We ran GGA-PBEsol on the (11-20) surface plane of ordered WGe0.5Si0.5 (P-6m2) (film thickness 4.7 Å) and found that its work function is 4.59 eV.